Computed values

Q: What does PBEsol give for BaAuNaTeSe (P2, No. 3) (-2.4% uniaxial strain along [010], other dimensions held) (remark: without LO-TO splitting)?
A: The top zone-centre optical mode is 228 1/cm.

Task: estimate the PBEsol result for NbWGeSi3 (Cm, No. 8).
Answer: K_0 197 GPa